HSE06 hybrid DFT run on Ti6C3S2 (C2/m) finished: volume = 13 Å^3/atom
r2SCAN+rVV10 run on NiAu4 (I4/mmm) finished: volume = 16 Å^3/atom
r2SCAN meta-GGA run on K8NaLi3As4 (Imm2) finished: volume = 30 Å^3/atom
HSE06 hybrid DFT run on lithium niobate-type zinc metagermanate, at 1.5 GPa finished: volume = 9 Å^3/atom
r2SCAN meta-GGA run on Mg6Pd2AlGa (Pmm2), +0.5% uniaxial strain along [010] finished: volume = 19 Å^3/atom
optB86b-vdW run on BaIrPb (P4/nmm) finished: volume = 29 Å^3/atom
HSE06 hybrid DFT run on GaAlSb2 (P-4m2), P-4m2 order with 22% unlike pairs finished: volume = 29 Å^3/atom
DFT (PBEsol) run on Sc4ZrNi5 (P4/mmm) finished: volume = 15 Å^3/atom
DFT (PBEsol) run on MgZr4N5 (Immm), +3% biaxial strain in the (001) plane finished: volume = 12 Å^3/atom
MACE-MPA-0 (machine-learned potential) run on Fe6PtPd (Fm-3m) finished: volume = 13 Å^3/atom
rev-vdW-DF2 run on AlInSi2O6 (P312) finished: volume = 13 Å^3/atom
MACE-MPA-0 (machine-learned potential) run on CsRb3P2Br10 (Pmm2), at 1 GPa finished: volume = 36 Å^3/atom
r2SCAN meta-GGA run on CsTiSe2 (C2/c), -2% biaxial strain in the (100) plane finished: volume = 35 Å^3/atom
PET-OMat-S (machine-learned potential) run on Cr8Al (I4/mmm) finished: volume = 12 Å^3/atom
DFT (PBEsol) run on Mn4AlC2As (P-6m2), spins ferromagnetic finished: volume = 11 Å^3/atom
MACE-MPA-0 (machine-learned potential) run on Cs2TaI6 (P-3m1) finished: volume = 47 Å^3/atom
r2SCAN+rVV10 run on HfSn2S3Se3 (R3) finished: volume = 25 Å^3/atom
r2SCAN-L run on LuGa2Al2 (I4/mmm), +1% biaxial strain in the (001) plane finished: volume = 18 Å^3/atom
SevenNet-0 (machine-learned potential) run on TaW7 (C2/m), -0.8% uniaxial strain along [100] finished: volume = 16 Å^3/atom
DFT (PBEsol) run on BaLu2PdO5 (P4/mbm) finished: volume = 13 Å^3/atom
r2SCAN meta-GGA run on Ni4PtAl3 (P4/mmm) finished: volume = 12 Å^3/atom
PET-OMAD-S (machine-learned potential) run on BaRh3Sn2 (P6/mmm) finished: volume = 21 Å^3/atom
DFT (PBEsol) run on Ni2CuIn2 (P-3m1), -1.5% biaxial strain in the (0001) plane finished: volume = 15 Å^3/atom
BEEF-vdW run on Cs2NaGaBr6 (Fm-3m) finished: volume = 35 Å^3/atom
SevenNet-0 (machine-learned potential) run on CdMg7S6Se2 (P3m1), +1% biaxial strain in the (0001) plane finished: volume = 25 Å^3/atom
DFT (PBEsol) run on Ca3SnO5 (I4/mcm) finished: volume = 14 Å^3/atom
MACE-MPA-0 (machine-learned potential) run on Ta11Cr (Cmmm), at 4 GPa finished: volume = 17 Å^3/atom
r2SCAN meta-GGA run on CaBi2SiO6 (R3) finished: volume = 13 Å^3/atom
r2SCAN+SOC run on Hf2Ge (I4/mcm), +0.8% biaxial strain in the (110) plane finished: volume = 19 Å^3/atom
rev-vdW-DF2 run on In2Al2Ga2Te5Se (Cm), +4.5% uniaxial strain along [010] finished: volume = 32 Å^3/atom
HSE06 hybrid DFT run on La2TiZnAs2O2 (P-4m2) finished: volume = 19 Å^3/atom
PET-OMat-S (machine-learned potential) run on K3Ag2AuAs2 (C2/m) finished: volume = 29 Å^3/atom